[r²SCAN] DyMg2Cu9(10-10) surface (P63/mmc): WF = 3.85 eV
[the study of doping limits (r2SCAN, against HSE06's band edges)] barium tritelluride (BaTe3) (P-421m): n-type doping limit below the conduction band minimum = 0.34 eV, p-type pinning energy relative to the VBM = -0.01 eV
[the study of adsorption in HSE06 (starting from r2SCAN's structures)] SrSn2P2 (R-3m), (0001) surface (remark: at this coverage): H adsorption energy (HSE06) = 1.17 eV
[r²SCAN] Ag3HfTe4 (P-43m): modulus of elasticity in shear = 4 GPa, Young's modulus E = 10 GPa
[r2SCAN, against HSE06's band edges] Sr2La2O5 (Cmce), point defect C_i: donor transition level below the conduction band minimum = 2.03 eV, acceptor level above the VBM = 3.29 eV, distance of the deepest charge transition level from the closer band edge = 2.03 eV
[r2SCANh] SrZr(AsO4)2 (C2/m), spin-unpolarized: calculated minimum direct band gap = 5.21 eV, mass per unit volume = 4.24 g cm⁻³
[the study of adsorption in the RPA (on RPBE's orbitals and structures)] Rh3Cu2Sb(11-21) surface (P-62m), sites: 2: ΔE_RPA(top − best non-top site) for CO = -0.02 eV
[G0W0 from r2SCAN, before the exciton] lithium aluminum molybdate (LiAlMo2O8) (P-1): calculated G0W0 band gap without excitonic effects = 6.07 eV
[r2SCAN+rVV10] Rb3I2Br (Immm): elongation of the crystal's equilibrium form = 1, degree of flatness of the equilibrium particle shape = 1.04, dominant facet family's share of the equilibrium crystal shape (ECS) area = 66 %, weighted surface energy γ̄ (Wulff shape) = 0.15 J/m², formation energy of a 5 nm nanoparticle = -1.729 eV atom⁻¹
[r2SCAN+rVV10] Cu2InGaTe4 (I-4): formation energy per atom = -0.32 eV atom⁻¹
[r2SCANh] Ga16PN15 (Im-3m): volume per atom = 9.7 Å³/atom
[PBE0] BaLa2F8 (P-1), no spin: volume per atom = 14.9 Å³/atom